First-principles data

Q: What does r2SCAN give for W on Ru's site at the coherent twin boundary on (111) in Ru [Fm-3m] (remark: this method missed its lab check; the reference site may not be converged)?
A: The change in fault energy per 1% of sites, estimated for a dilute random solid solution is -6.9 mJ/m².